Q: What does WC give for InBP$_{2}$ [P-4m2] (remark: doubtful: it includes the strain energy of another functional's geometry)?
A: The formation energy is 0.02 eV per atom.